Formula  System  Theory  Remark  ω_harm (intensity-weighted mean) [1/cm]
H/Si0.5Ge0.5(100)-(2×1) with two H per dimer (one on each atom)  band of the rock of CH3 bonded to N (mixed with the antisymmetric deformation of CH3 bonded to N; the highest in wavenumber of 3 such; 3 modes per cell) at the reacting site after the step Si-H* + Hf(NMe2)4 → Si-Hf(NMe2)3* + HNMe2, lateral cell size 1.2 nm²  rev-vdW-DF2  one random arrangement of the alloy; the product may have lower forms  1244